First-principles data

Formula & Space group & System & Method & Remark & Result & experimental value \\
\hline
W$_{2}$CO(11-20) surface & P3m1 & 8.8 Å thick layer & DFT (PBEsol) & - & computed band gap 0.00 eV & - \\
yttrium antimonide (YSb) & F-43m & substitutional La impurity at the Y site (La$_{\mathrm{Y}}$), 1 of 16 replaced & r²SCAN+rVV10 & doubtful: it includes the strain energy of another functional's geometry & energy of substitution -0.17 eV & - \\
Hf$_{3}$Si$_{2}$ & P4/mbm & neutral Hf vacancy (V$_{\mathrm{Hf}}$) (6-fold site), 30-atom supercell, Hf-rich conditions & PET-OMAD-S (machine-learned potential) & - & E$_{f}$ 3.85 eV & - \\
calcium oxide (CaO) & - & (110) slab, 6.8 Å thick layer & rigid-ion Morse (force field) & - & E$_{surf}$ 1.47 J m-2 & CaO (Fm-3m): mean surface energy = 1.31 J/m² (296 K, total surface energy, heat of solution) \\
Sn3Ge3N8 & R-3m & - & DFT (PBEsol) & - & lattice constant a 6.121 Å; lattice parameter c 14.97 Å & - \\
Al$_{3}$PAs$_{2}$ & Imm2 & - & DFT (PBE) & - & ε(0) 11.2 & - \\
In$_{2}$Sc$_{3}$YP$_{6}$ & C2/m & - & MACE-MPA-0 (machine-learned potential) & - & volume 20.5 A^3/atom & - \\
TaAgS$_{3}$ & Cmcm & - & LDA (VWN) & - & density of states within about 0.4 eV of the Fermi energy 0.070 states/eV per atom & - \\
TiP-type hafnium phosphide & - & neutral Hf vacancy (V$_{\mathrm{Hf}}$), 32-atom supercell, Hf-rich conditions & r²SCAN+D3(BJ)-ATM+SOC & doubtful: it includes the strain energy of another functional's geometry & E$_{f}$ 3.40 eV & - \\
SnSi4C5 & R3m & neutral Sn-on-Si antisite (site 3 of 4), 30-atom cell, from the pure elements & r2SCAN meta-GGA & - & E$_{f}$ 2.39 eV & - \\
Ga$_{3}$Al$_{2}$P$_{5}$(100) surface & I-4m2 & 7.8 Å thick layer & DFT (PBEsol) & - & computed band gap 1.24 eV & - \\
TiZrSi$_{2}$(010) surface & Pmc2$_{1}$ & 10.4 Å thick layer & DFT (PBE) & - & E$_{surf}$ 2.27 J m-2 & - \\